With r2SCAN+rVV10, we obtain for a sheet of Cr2IBr5 (-1% biaxial strain in its plane) a largest on-site spin moment of 2.816 μ_B.